- film of tetragonal Cu2CdGeSe4 (103) on zircon-type HfSiO4 (101): r2SCAN+rVV10 work of separation 1.11 J/m², shortest distance across 2.00 Å, interface dipole 1.10 eV
- film of orthorhombic AlInN2 (010) [wurtzite (10-10)] on hexagonal GaN (10-10): r2SCAN+rVV10 work of separation 4.10 J/m², shortest distance across 1.96 Å, interface dipole -0.70 eV